Computed values

## interstitial O in amorphous In-Ga-Zn oxide (In:Ga:Zn = 2:1:2), at a site where it rests at charge 0 as a peroxide ion, with O bonded to Zn at 2.10 Å, In at 2.20 Å, In at 2.21 Å, and O bonded to In at 2.28 Å, In at 2.41 Å, In at 2.51 Å
HSE06 (relaxed in HSE06) results
remark: a learned potential made the glass; not checked against measurements, and a related check on crystals missed; one site in one model
(1-/0) acceptor level below the conduction band: 0.53 eV
(2-/1-) double acceptor level below the conduction band: 1.31 eV
(2-/0) transition level above the valence band: 1.53 eV
(1-/0) acceptor level above the valence band: 1.92 eV
(2-/1-) double acceptor level above the valence band: 1.14 eV